First-principles data

Task: estimate the PBEsol on HSE06 geometries result for a pair made of an Al substitutional on Zr and a Ga substitutional on Zr in monoclinic zirconia (charge -1, spin 1/2, about C1 symmetry, nucleus: Zr with 7 O at 2.05 to 2.28 Å, 3.44 Å from the atom with the most spin) (remark: this charge is never the stable one; the isotropic part lacks core polarization).
Answer: axial ⁹¹Zr hyperfine coupling b (A∥ = a + 2b) -0.33 MHz

Q: What does PBEsol on HSE06 geometries give for a pair made of a La substitutional on Hf and a Ta substitutional on Hf in ordered Hf0.5Zr0.5O2 [Pc, #7] (polar orthorhombic phase, Hf and Zr in alternate (001) planes, charge +1, spin 1/2, about C1 symmetry, nucleus: Zr with 7 O at 2.01 to 2.33 Å, 2.1 Å from the atom with the most spin) (remark: a lower, rearranged state exists; the isotropic part lacks core polarization)?
A: The axial ⁹¹Zr hyperfine coupling b (A∥ = a + 2b) is 0.70 MHz.